DFT results

wurtzite-derived magnesium germanium nitride was studied in r2SCAN meta-GGA (remark: without LO-TO splitting), where its ω_max(Γ) equals 793 cm^-1.

V3Co in No. 223 was studied in r2SCAN meta-GGA, where its orientation-averaged linear CTE (100 K) equals 3.2 ppm/K, its orientation-averaged linear CTE (200 K) equals 5.9 ppm/K, its orientation-averaged linear CTE (300 K) equals 6.7 ppm/K, its orientation-averaged linear CTE (400 K) equals 7.1 ppm/K, its orientation-averaged linear CTE (500 K) equals 7.3 ppm/K and its orientation-averaged linear CTE (700 K) equals 7.5 ppm/K.

Within r2SCAN meta-GGA, GaIrS in No. 31 is found to have a mean longitudinal optical phonon energy of 24 meV.

Within r2SCAN meta-GGA, Cu2ZnGeSe2S2 in No. 31 is found to have an average electronic dielectric constant of 8.70.

MgFeF4 in No. 65 (temperature: 300 K) was studied in r²SCAN+U, where its lattice contribution to the thermal conductivity along a within one grain of size 100 nm equals 6.1 W m⁻¹ K⁻¹, its intragranular κ_lat along the b axis (grain size 100 nm) equals 6.9 W m⁻¹ K⁻¹ and its c-axis lattice thermal conductivity of a single 100 nm grain equals 9.4 W m⁻¹ K⁻¹.

ScAlSe3 in No. 62 was studied in r²SCAN+rVV10 (remark: without LO-TO splitting), where its ω_max(Γ) equals 412 cm^-1.

Within r2SCAN meta-GGA, GaHfSbO6 in No. 102 is found to have a V/N of 11.4 A^3/atom.

rubidium hexafluorotitanate(IV) in No. 186 was studied in r2SCAN meta-GGA, where its square of the largest thickness-shear coupling factor k equals 0.0 %, its maximum e31,f of a clamped film equals 0.06 C m⁻² and its maximum thin-film energy harvesting figure of merit equals 0.06 GPa.

Within r2SCAN meta-GGA, beta-lithium orthophosphate in No. 31 is found to have a largest linear electro-optic coefficient of 0.98 pm/V, a (n³r)_max of 3.80 pm/V and a largest electro-optic n³r normalised to the permittivity along the field of 0.66 pm/V.

Within r²SCAN and r²SCAN+rVV10, SeF in No. 1 (remark: signs depend on the cell's orientation) is found to have a r11 Pockels coefficient of 2.57 pm/V, a r12 Pockels coefficient of 1.43 pm/V, a r53 Pockels coefficient of 1.40 pm/V, a r22 Pockels coefficient of -1.33 pm/V, a r63 Pockels coefficient of -1.26 pm/V and a r42 Pockels coefficient of -1.25 pm/V.

Cd3Tl2Sb3 in No. 12 was studied in r²SCAN+rVV10, where its first moment of the normalized cadmium partial phonon density of states equals 85 cm^-1, its first moment of the normalized thallium partial phonon density of states equals 40 cm^-1 and its first moment of the normalized antimony partial phonon density of states equals 103 cm^-1.

Li3GdSb2 in No. 164 was studied in r2SCAN meta-GGA, where its mean Li on-site force constant equals 40 N/m, its mean Gd on-site force constant equals 83 N/m and its mean Sb on-site force constant equals 90 N/m.

LaInTeO6 in No. 163 was studied in r2SCAN meta-GGA, where its pressure coefficient of the highest-frequency mode equals 5.4 cm-1/GPa, its −d ln ω_max/d ln V equals 0.97, its minimum mode Grüneisen parameter for frequencies at or above 50 cm-1 equals -3.6 and its elastic bulk modulus equals 127 GPa.

Within r2SCAN meta-GGA, LaNb3O9 in No. 5 is found to have an electron Fröhlich parameter αe of 2.33, a polaron binding energy E_pol (electron) of 198 meV, an effective mass of the electron polaron of 1.4 m_0 and a mean longitudinal optical phonon energy of 82 meV.

Within r2SCAN meta-GGA, Cu2CdSiSe2S2 in No. 5 (temperature: 300 K) is found to have an upper cut-off frequency enclosing 50% of the integrated spectral thermal conductivity κ(ω) for 100 nm grains of 38 cm^-1 and an upper cut-off frequency enclosing 90% of the integrated spectral thermal conductivity κ(ω) for 100 nm grains of 75 cm^-1.

Within r2SCAN meta-GGA, calcium aluminum silicon nitride in No. 4 is found to have a closest Si–N contact distance of 1.73 Å, a closest Al–N contact distance of 1.86 Å and a closest Ca–N contact distance of 2.41 Å.

Conduction-band electrons in Sr2Zr3O8 in No. 12 was studied in r²SCAN + spin-orbit coupling, where its peak thermoelectric power factor per relaxation time at 300 K equals 6.2 ×10¹⁰ W/(m K² s), its peak thermoelectric power factor per relaxation time at 600 K equals 19 ×10¹⁰ W/(m K² s) and its peak thermoelectric power factor per relaxation time at 900 K equals 34 ×10¹⁰ W/(m K² s).

Within r2SCAN meta-GGA, forsterite (dimagnesium silicate) in No. 62 is found to have a mass-specific isochoric heat capacity at 298 K of 0.829 J g⁻¹ K⁻¹.

o-MAX TiMo2AlC2 was studied in r2SCAN meta-GGA, where its energy of the highest-frequency phonon mode equals 90 meV.

Within r2SCAN meta-GGA, CuSc5S8 in No. 216 is found to have a mean Cu on-site force constant of 44 N/m, a mean Sc on-site force constant of 144 N/m and a mean S on-site force constant of 121 N/m.

ScSbS3 in No. 11 was studied in r²SCAN+rVV10, where its square root of the a-axis mean-square displacement of Sc at 298 K equals 0.089 Å, its b-axis RMS displacement of Sc at 298 K equals 0.089 Å, its rms vibrational amplitude of scandium in the c direction at 298 K equals 0.109 Å, its square root of the a-axis mean-square displacement of Sb at 298 K equals 0.096 Å, its b-axis RMS displacement of Sb at 298 K equals 0.091 Å and its rms vibrational amplitude of antimony in the c direction at 298 K equals 0.115 Å.

TiVO3 in No. 161 was studied in r²SCAN+U and HSE06, where its static dielectric constant ε0 equals 31.2.

InAl3Sb4 in No. 215 was studied in r²SCAN+rVV10 and r²SCAN, where its maximum e33 over all directions equals 0.09 C m⁻², its longitudinal d_max equals 1.2 pC/N, its largest shear piezoelectric modulus d equals 2.1 pC/N, its magnitude of the hydrostatic piezoelectric coefficient dh equals 0.0 pC/N, its longitudinal piezoelectric g constant maximised over direction equals 10.9 mV m/N and its highest thickness coupling coefficient k_t² equals 0.1 %.

Within r2SCAN meta-GGA, LaHfTaO6 in No. 163 is found to have a root-mean-square displacement of La along one axis at 298 K of 0.086 Å, a root-mean-square displacement of Hf along one axis at 298 K of 0.072 Å, a root-mean-square displacement of Ta along one axis at 298 K of 0.069 Å and a root-mean-square displacement of O along one axis at 298 K of 0.088 Å.